Calculated properties

[DFT-PBEsol] CoZn3Br8, 2D sheet (remark: doubtful: the cell and its end members may not have kept one structure): energy of mixing from CoBr2 and ZnBr2 as such sheets = 3.003 meV/atom